Computed values

With HSE06 ΔSCF on r²SCAN+rVV10 geometries, we obtain for a C atom (bonded to 3 H and C; one of 6 alike) of intact adsorbed Al(iPr)3 on α-cristobalite SiO$_{2}$(101) with 4.9 Q³ silanols/nm² (at a coverage of 0.61/nm²) (remark: not checked against measurements) a core-level C 1s binding-energy shift (relative to C bonded to 3 H and C in gaseous Al(iPr)3, a mean over 6 such atoms) of -1.05 eV.
Calculations on a C atom (bonded to 1 F at 1.43 Å and 3 Si at 1.90 to 1.96 Å; bonded to the added F; 0.9 Å into the 4H-SiC from the interface at the C face (000-1) of 4H-SiC) at a C dangling bond (backed by three Si) with added F (charge 0; 0.2 Å into the 4H-SiC from the interface at the C face (000-1) of 4H-SiC) in a stack of nitrided 4H-SiC/SiO$_{2}$ stack with (0001) and (000-1) interfaces with r²SCAN ΔSCF on HSE06 geometries (remark: atoms' shifts narrowly missed their lab check; one small model of the interface) yield a C 1s BE shift (reference: mean peak position inside defect-free 4H-SiC) of 2.53 eV.
Calculations on a C atom (bonded to 3 H and Al; one of 2 alike) of intact adsorbed AlHMe2 on a-HfO$_{2}$ (6.7 OH/nm²) (at a coverage of 0.84/nm²) with PBEsol ΔSCF on r²SCAN+rVV10 geometries (remark: not checked against measurements; one small patch, and a learned potential made the glass) yield a core-level C 1s binding-energy shift (relative to C bonded to 3 H and Al in gaseous AlHMe2) of -1.96 eV.
Calculations on a C atom (bonded to 3 H and Ga; C-Ga 1.99 Å) of intact adsorbed GaMe3 on β-Si$_{3}$N$_{4}$(10$\bar{1}$0) (4.5 NH$_{2}$/nm², 4.5 NH/nm²) (at a coverage of 0.76/nm²) with PBEsol ΔSCF on r²SCAN+rVV10 geometries (remark: not checked against measurements) yield a C 1s binding energy shift with respect to C bound to 3 H and one Ga in gaseous trimethylgallium of -2.04 eV.